Calculated properties

crystal & symmetry & case & method & remark & result \\
\hline
nickel disulfide & P63mc, #186 & ε_[11-20] = -2.4%, uniaxial & r2SCAN-L & - & electronic DOS in a window of about ±0.2 eV centered on the Fermi energy 0.319 states/eV per atom \\
Br3Ca2Cl4Cs4I & Amm2, #38 & ε_[010] = -1%, uniaxial & DFT (PBEsol) & doubtful & directional harmonic mean hole mass ⟨1/m_h*⟩⁻¹ 1.615 m₀ \\
GaInSSe & - & free-standing 2D crystal, ε_biax = +0.75% in plane & GLLB-SC & - & directional harmonic mean hole mass ⟨1/m_h*⟩⁻¹ 0.678 m₀ \\
FeLuO6Sr2 & Fm-3m, #225 & - & TM & not the ground state & directional harmonic mean hole mass ⟨1/m_h*⟩⁻¹ 1.516 m₀; largest local spin magnetic moment μ_spin 2.345 μB \\
Ag2MgY & P4/mmm, #123 & - & HSE06 hybrid DFT & - & calculated band gap 0.00 eV \\
B5Al3PSb7 & Pmm2 & -2.4% uniaxial strain along [100] & MACE-MPA-0 (machine-learned potential) & - & mean atomic volume 20.9 Å^3/atom \\
ordered Hf0.25Zr0.75O2 & I-42m, #121 & (100)-plane biaxial strain: +1.5% & MN15-L & - & median of the energy distribution of optical transitions 9.042 eV \\
HgZnSi2O6 & P3m1 & - & MACE-MPA-0 (machine-learned potential) & - & elastic stiffness coefficient c11 -3694 GPa; elastic stiffness coefficient c12 4026 GPa; elastic stiffness coefficient c13 129.6 GPa; elastic stiffness coefficient c33 331.2 GPa; elastic stiffness coefficient c44 -17.61 GPa \\